First-principles data

(101) surface of α-cristobalite SiO2 with 4.9 Q³ silanols/nm², band of the Si-O stretch of OH bonded to Hf and Si (mixed with the C-C stretch of CH3 bonded to C; one mode per cell) at the reacting site after the step O-H* + Hf(OiPr)4 → O-Hf(OiPr)3* + iPrOH, 1.6 nm² per periodic cell / r²SCAN+rVV10 (remark: not checked against measurements; the product may have lower forms) / infrared intensity (per cell, field normal to the surface): 18 km/mol
Si(100)-(2×1), with one H on each dimer atom, band of the antisymmetric C-H stretch of CH3 bonded to C (2 modes per cell) at the reacting site after the step Si-H* + Hf(NEtMe)4 → Si-NEtMe* + HfH(NEtMe)3, 1.2 nm² cell / DFT (PBEsol) (remark: not checked against measurements; the product may have lower forms) / infrared intensity (per cell, field normal to the surface): 6.4 km/mol
amorphous InGaZnO4 with 6.9 OH per nm², band of the bend of OH bonded to Ga and Mo (one mode per cell) at the reacting site before the step O-H* + O-MoO2Cl* → (O)2MoO2* + HCl (earlier: MoO2Cl2 binds at O-H and loses Cl as HCl), 1.2 nm² cell / rev-vdW-DF2 (remark: not checked against measurements; one small patch, and a learned potential made the glass) / infrared intensity (per cell, field normal to the surface): 1.9 km/mol
amorphous Si3N4 at surface coverages of 4.3 nm⁻² for NH2 and 4.3 nm⁻² for NH, band of the N-H stretch of NH bonded to Hf and Si (one mode per cell) at the reacting site after the step N-H* + Hf(NMe2)4 → N-Hf(NMe2)3* + HNMe2, 1.2 nm² per periodic cell / r²SCAN+rVV10 (remark: not checked against measurements; one small patch, and a learned potential made the glass; the product may have lower forms) / infrared intensity (per cell, field normal to the surface): 0.6 km/mol
clean (110) surface of molybdenum, band of the symmetric Mo-Si stretch of SiH bonded to three Mo (one mode per cell) at the reacting site after the step SiH3(NiPr2) → SiH3* + NiPr2*, 1.1 nm² per periodic cell / DFT (PBEsol) (remark: not checked against measurements; the product may have lower forms) / infrared intensity (per cell, field normal to the surface): 0.7 km/mol
hydroxylated α-Al2O3(0001), with 15.3 bridging OH per nm², band of the antisymmetric C-H stretch of CH2 bonded to two C (mixed with the antisymmetric C-H stretch of CH2 bonded to C and Si; antisymmetric C-H stretch of CH3 bonded to C; one mode per cell) at the reacting site after the step O-H* + Si(nPr)Cl3 → O-Si(nPr)Cl2* + HCl, 1.4 nm² cell / DFT (PBEsol) (remark: not checked against measurements; the product may have lower forms; rough, from few k-points) / infrared intensity (per cell, summed over both in-plane directions): 8.7 km/mol
HfO2(-111) (monoclinic, hydroxylated, terminal OH 2.3/nm², bridging OH 2.3/nm²), band of the symmetric Si-Cl stretch of Cl bonded to Si (mixed with the Hf-O stretch of O bonded to three Hf and Si; skeletal bend at Si bonded to two Cl, two O and Si; the lower in wavenumber of 2 such; one mode per cell) at the reacting site after the step O-H* + Si2Cl6 → O-Si(SiCl3)Cl2* + HCl (SiCl3 = trichlorosilyl), 1.3 nm² per periodic cell / r²SCAN+rVV10 (remark: not checked against measurements; the product may have lower forms) / infrared intensity (per cell, field normal to the surface): 12 km/mol